DFT-r2SCAN run on Hf3Mn8Al [P3m1] finished: theoretical density = 9.10 g/cm3, formation energy ΔE_cp relative to the most competing phases = 35 meV/atom, cohesive energy per atom = 4.21 eV/atom, N(E_F) = 0.62 per eV per atom
r2SCAN+rVV10 run on Ba5P2O2 [Ima2] finished: theoretical density = 4.68 g/cm3, formation energy ΔE_cp relative to the most competing phases = 20 meV/atom, cohesive energy per atom = 4.60 eV/atom
DFT-r2SCAN run on Pd3Ga [Pm-3m] finished: theoretical density = 11.02 g/cm3, formation energy ΔE_cp relative to the most competing phases = 61 meV/atom, cohesive energy per atom = 4.23 eV/atom, N(E_F) = 0.83 per eV per atom
DFT-r2SCAN run on Hf36ZrSi17C18 [P-6m2] finished: theoretical density = 10.69 g/cm3, formation energy ΔE_cp relative to the most competing phases = 145 meV/atom, cohesive energy per atom = 7.09 eV/atom, N(E_F) = 0.37 per eV per atom
DFT-r2SCAN run on Sc3ZrN4 [Cmmm] finished: theoretical density = 5.08 g/cm3, formation energy ΔE_cp relative to the most competing phases = -1 meV/atom, cohesive energy per atom = 6.77 eV/atom, N(E_F) = 0.15 per eV per atom
DFT-r2SCAN run on Ba4Dy2Cu6NiO15 [Cmmm] finished: theoretical density = 6.91 g/cm3, formation energy ΔE_cp relative to the most competing phases = 18 meV/atom, N(E_F) = 0.11 per eV per atom
DFT-r2SCAN run on Pt2Al [Pmma] finished: theoretical density = 15.80 g/cm3, formation energy ΔE_cp relative to the most competing phases = -14 meV/atom, cohesive energy per atom = 5.89 eV/atom, N(E_F) = 0.17 per eV per atom
r2SCAN+U run on FeSb3O6 [Cmc21] finished: theoretical density = 5.28 g/cm3, formation energy ΔE_cp relative to the most competing phases = 163 meV/atom